With r2SCAN, we obtain for a (112̄0)-oriented rhombohedral Al₇GaLa₇PbO₂₄ surface (No. 146) a surface energy of 1.45 J/m2. With r2SCAN, we obtain for a (101)-oriented orthorhombic Ni₃LuB₂ surface (No. 65) (nonmagnetic calculation) a surface energy of 2.10 J/m2.